Calculated properties

| Crystal | Space group | Method | Bulk modulus B_0 [GPa] |
|---|---|---|---|
| TaNb2P3 | C2, monoclinic | PET-OMAD-S (machine-learned potential) | 185 |
| Li8SnO6 | P63cm | r²SCAN | 76 |